First-principles data

When TiVO4 (space group Pnc2) is calculated with r2SCAN, the lattice constant a is 4.833 Å, the lattice constant b is 4.498 Å and the lattice constant c is 5.474 Å.
When ordered MoSi₀.₅Ge₁.₅ (space group Cm) is calculated with MACE-MPA-0 (machine-learned potential), the lowest optical phonon at the zone centre (negative if imaginary) is 138.8 cm⁻¹.
When a neutral missing zinc atom in Sc₃Zn₂Ga (space group P-3m1) (simulation box of 36 atoms) is calculated with PBEsol, the density of states within about 0.4 eV of the Fermi level is 0.796 states/eV per atom.
We ran PET-OMat-S (machine-learned potential) on Co₈PdPtNi₄ (space group Pm) and found that its shear modulus (Hill average) is 96.30 GPa, its Young's modulus (Hill average) is 244.7 GPa, its highest zone-centre vibration of the computed cell is 312.8 cm⁻¹, its energy of mixing from Co4PtNi2 and Co4PdNi2 in the R3m structure is -1.274 meV/atom, its Poisson's ratio (Hill average) is 0.271 and its longitudinal speed of sound in a polycrystal is 5.471 km/s.
We ran r2SCAN on Co₂AuAgSn₄ (space group C2/m) and found that its bulk modulus is 105 GPa.
We ran HSE06+D3(BJ) on tin-site indium in HfSnPt₂S₈ (space group Cm) (1 out of 4) and found that its computed widest gap near the Fermi level is 1.407 eV and its computed gap between filled and empty levels is 0.000 eV.
We ran LDA on a neutral Pb-on-Th antisite in Rb2ThPbS4 (space group P2/m) (32-atom cell) (remark: doubtful) and found that its net spin moment of the cell is 0.002 μB.
When Na substituting for Cd in chalcopyrite CdGeP2 (space group I-42d) (1 in 10) is calculated with HSE06 (remark: doubtful: it includes the strain energy of another functional's geometry), the substitution energy is 1.4 eV.
We ran PET-MAD-S 1.6 (machine-learned potential) on Fr2Sb3 (space group Fmmm) and found that its energy of formation is -0.5 eV/atom.
When Si₃CSn₂(010) (space group Cm) (film 5.8 angstroms in thickness) is calculated with HSE06, the density of states within about 0.2 eV of the Fermi level is 0.239 states/eV per atom.
When copper-site hafnium (site 2 of 2) in Cu₂ZnGeTe₄ (space group I-4) (1 out of 8) is calculated with MACE-MPA-0 (machine-learned potential), the substitution energy is 0.1 eV.
We ran HSE06 on Nb₆Mo₅Pt (space group C2/m) and found that its density of states within about 0.4 eV of the Fermi level is 0.435 states/eV per atom.
When BaAgCdGe₂ (space group F222) is calculated with PBEsol (remark: doubtful: it relaxed to a cell whose proportions differ from the given one's by over 8%), the volume is 23 Å³/atom.
We ran PBEsol on tungsten-site zinc in W₂B (ditungsten boride) (space group I4/mcm) (1 out of 16) and found that its density of states within about 0.4 eV of the Fermi level is 0.487 states/eV per atom.
When cobalt-site nickel in full-Heusler MnCo₂Sn (1 out of 16) is calculated with LDA (remark: doubtful: the average over energy may be far from the value at the Fermi level itself, and can even change the other way), the spin polarisation near the Fermi level is 8.37 %.
When the (100) surface of AlSiP3 (space group Pnma) (5.9 Å film) is calculated with WC (remark: doubtful: the cells may differ in a second way, such as a distortion that only some of them made, so their differences needn't come from the stated change), the electron affinity is 4.0 eV.